Calculated properties

r²SCAN run on ordered Zn2Ga0.5Al2.5Se6 (P1, triclinic) finished: density = 4.27 g/cm³, energy above competing phases = 35 meV/atom, cohesive energy = 3.49 eV/atom
r²SCAN run on TiGe2O6 (Cc) finished: density = 3.66 g/cm³, energy above competing phases = 90 meV/atom, cohesive energy = 5.51 eV/atom
r²SCAN run on ZrAsP (C2/m, monoclinic) finished: density = 5.70 g/cm³, energy above competing phases = 172 meV/atom, cohesive energy = 4.85 eV/atom, states at Fermi level = 0.21 per eV per atom
r²SCAN run on Sr11Mg24Sb24 (R-3, rhombohedral) finished: density = 4.08 g/cm³, energy above competing phases = 31 meV/atom, cohesive energy = 2.94 eV/atom, states at Fermi level = 0.23 per eV per atom
GGA-PBEsol run on Zr4PbB2N2 (P-6m2, hexagonal) finished: density = 8.40 g/cm³, energy above competing phases = 59 meV/atom, states at Fermi level = 0.41 per eV per atom
r²SCAN run on Ru2Pt (R-3m, rhombohedral) finished: density = 15.58 g/cm³, energy above competing phases = 27 meV/atom, states at Fermi level = 1.08 per eV per atom
r²SCAN run on Zr3Sn2N2 (R-3m, rhombohedral) finished: density = 7.61 g/cm³, energy above competing phases = 120 meV/atom, cohesive energy = 5.92 eV/atom, states at Fermi level = 0.21 per eV per atom
r²SCAN run on SrHgS2 (R-3m, rhombohedral) finished: density = 4.31 g/cm³, energy above competing phases = 67 meV/atom, cohesive energy = 3.34 eV/atom
r²SCAN run on IrS2 (P-1) finished: density = 7.78 g/cm³, energy above competing phases = 111 meV/atom, cohesive energy = 4.75 eV/atom, states at Fermi level = 0.34 per eV per atom; vs experiment: IrS2 (Pnma): cohesive energy = 4.77 eV per atom; IrS2 (orthorhombic, Pnma): density = 8.43 g/cm³
r2SCAN+rVV10 run on NaSr2Zr4Zn12 (R3m, rhombohedral) finished: density = 5.68 g/cm³, energy above competing phases = 35 meV/atom, cohesive energy = 2.88 eV/atom, states at Fermi level = 0.40 per eV per atom
r²SCAN run on RbAgCuTaS4 (Ama2, orthorhombic) finished: density = 4.44 g/cm³, energy above competing phases = -2 meV/atom, cohesive energy = 4.38 eV/atom
r²SCAN run on Zr4C3N (R-3m, rhombohedral) finished: density = 6.70 g/cm³, energy above competing phases = 7 meV/atom, cohesive energy = 7.58 eV/atom, states at Fermi level = 0.14 per eV per atom